Calculated properties

Task: estimate the optB86b-vdW on r2SCAN geometries result for Ru diffusing interstitially in tungsten disilicide (I4/mmm, tetragonal) (remark: not checked against measurements).
Answer: Em in the (001) plane 2.78 eV and migration barrier in all three dimensions 3.02 eV

Q: What does PBEsol on rescaled r2SCAN geometries give for a freestanding 1.71-nm-thick (0001)-oriented thin film of ruthenium (P63/mmc, hexagonal) (thickness of 8 atomic planes) (remark: not checked against measurements)?
A: The energy ΔE above the bulk crystalline phase (T = 0 K) is 0.298 eV per atom and the excess energy per unit nominal surface area at 0 K is 3.04 J/m^2.

Task: estimate the r²SCAN result for Nb-doped ZnO (P63mc, 2.08% of Zn sites substituted, 8.8×10²⁰ cm⁻³) (periodic array of neutral dopants, at the undoped r2SCAN lattice, site symmetry m, no spin-orbit coupling) (remark: the same calculation in HSE06 missed its lab check; another form is close in energy, and other methods may prefer it).
Answer: calculated Eg(charged) − Eg(neutral) for the undoped host with as many extra electrons in jellium -0.037 eV, optical bandgap increase of the undoped host with as many excess electrons in a homogeneous neutralizing background 1.621 eV, optical effective mass for the same electron doping modelled by a uniform neutralising background instead of dopants 0.522 mₑ and bare plasma frequency ωp of the dopant-free host with equally many electrons in jellium 2.16 eV

Q: What does HISS give for the As_Si-H_i associate in α-quartz silica (net spin moment: 0 μB for charge 0, 1 μB for charge -1) (remark: it has rearranged away from the named sites; one charge is never the lowest (negative U); this method missed its lab check)?
A: The acceptor ionization energy (0/-) is 7.97 eV and the (0/-) charge transition level below the CBM is 1.00 eV.

Q: What does r2SCAN+rVV10//rev-vdW-DF2 give for CH2NC* → CHNC* + H* on Ni(111) (remark: not checked against measurements)?
A: The reaction energy at infinite separation of the adsorbed species is 0.01 eV.

Task: estimate the ωB97X-D3(BJ) result for gaseous MoO2(OC6H5)Br.
Answer: μ_tot 3.40 D

Task: estimate the PBEsol on r2SCAN geometries result for Pt migration by the interstitial mechanism in TiN (Fm-3m) (remark: not checked against measurements).
Answer: migration barrier in all three dimensions 0.67 eV, highest saddle-point energy along the Pt diffusion path relative to bulk Pt 11.72 eV, E_int − E_min, with E_int for the true interstitial and E_min for the lowest-energy form, on a host site 0.36 eV and interstitial migration energy Em along a path that never takes a substitutional site 0.31 eV

Task: estimate the r2SCAN+rVV10 result for tetragonal (P42/nmc) HfO2 with Sc on 6.25% of the cation sites and compensating vacancies on 1.56% of the O sites (clamped to the polar phase's (001) plane at -3% biaxial strain, in its own lowest orientation, one quasi-random Hf30Sc2O63 cell) (remark: not checked against measurements).
Answer: pseudocubic short-axis length 4.868 angstrom, middle pseudocubic lattice parameter 5.067 angstrom and long-axis lattice parameter of the pseudocubic cell 5.199 angstrom

Task: estimate the r2SCAN on r2SCAN+rVV10 geometries result for a surface Si atom (bonded to H and 3 Si; 0.3 Å below the adsorbate-free surface's top heavy atom) beside reacted trisilylamine (split into H8NSi3 (on Si) and H (on Si)) on bare Si(100) slab with p(2×2) dimer buckling (surface concentration Γ = 0.85 nm⁻²) (remark: other products may be lower).
Answer: ground-state QTAIM charge of Si 0.60 e and atoms-in-molecules (AIM) charge on Si with the core vacancy present and its charge counted -0.69 e

Q: What does HSE06 on r2SCAN geometries give for an In atom (neighbours O at 2.15, 2.16, 2.18, 2.26, 2.28 and 2.31 Å; nearest metal In at 3.14 Å; 2.4 Å from the defect) at an O vacancy holding one H (charge 0; as H on metal; the missing O was bonded to 1 In and 2 Ga; nearest metals In at 1.9 Å, Zn at 2.0 Å, In at 2.4 Å, In at 2.5 Å and Ga at 3.4 Å) in amorphous indium gallium zinc oxide with an atomic ratio of In:Ga:Zn = 4:1:1 (remark: a learned potential made the glass; the structure isn't a minimum in HSE06; this form is never the stable one in HSE06)?
A: The l = 0 component of the spin population in the atom's PAW augmentation sphere is -0.001 electrons, the p-orbital spin population in the atom's PAW sphere is -0.001 electrons and the nd↑ − nd↓ in the atom's PAW sphere is 0.001 electrons.

Task: estimate the r2SCAN+rVV10 on rev-vdW-DF2 geometries result for an ordered monolayer of the thiol C11H25NS (R-SH → RS* + ½ H2, R = 11-aminoundecyl) on bare Cu(111) (remark: not checked against measurements; without the metal adatoms that real thiolates bind; a small difference, which magnifies errors).
Answer: reaction energy ΔEr per molecule inserted into the monolayer (from 3.64 to 4.55 molecules/nm², negative if downhill) -1.9 eV and reaction energy ΔEr per molecule inserted into the monolayer (from 4.55 to 5.21 molecules/nm², negative if downhill) -2.6 eV

Q: What does r2SCAN+rVV10 give for a t-ZrO2 (110) slab in vacuum (P42/nmc, 6 cation layers) (orientation given for a 3.6 × 3.6 × 5.2 Å bulk cell, top and bottom each with 2 × (O exchanged for 2 F) per 26 Å²) (remark: not checked against measurements; it may have no barrier to the lower form; only metastable)?
A: The average metal–fluorine bond distance for F bonded to 2 cations on the side with the lower vacuum level is 2.12 angstrom and the mean net Bader charge of F with 2 nearest-neighbor cations at the face with the lower E_vac is -0.75 e.

Task: estimate the PBE0-D3(BJ)//ωB97X-D3(BJ) result for gaseous Mo(OAc)2⁻ (sextet, anion of: bis(acetato)molybdenum) (remark: a ground state's spin is unsure).
Answer: ΔE_elec (quartet − sextet) 0.15 eV

Task: estimate the PBE0-D3(BJ)//ωB97X-D3(BJ) result for dissociative electron attachment to gas-phase Al(NCO)2 forming NCO⁻ and Al(NCO) (remark: not checked against measurements).
Answer: thermodynamic energy threshold E_thr at 0 K -0.09 eV

Task: estimate the r2SCAN + Boltzmann transport with a constant mean free path result for Hf2Al (I4/mcm, tetragonal) (r2SCAN-relaxed structure) (remark: this method missed its lab check; so anisotropic that a polycrystal's value can lie far from the mean).
Answer: Hall carrier density at 295 K from the absolute value of the average Hall coefficient 3.15 ×10²² cm⁻³ and μ_Hall/ℓ (T = 295 K, MFP ℓ in nm) 1.47 cm²/Vs

Task: estimate the HSE result for a Br_O center in m-hafnium oxide (O site in a shell of 3 Hf, mean radius 2.08 Å, charge states +5 and +4 with net moments of 0 μB and 1 μB respectively) (remark: it has rearranged away from the named sites; one charge is never the lowest (negative U); an unsure charge correction; the host itself traps this carrier about as well).
Answer: (5+/4+) charge transition level above the VBM 0.31 eV and (5+/4+) charge transition level below the CBM 5.41 eV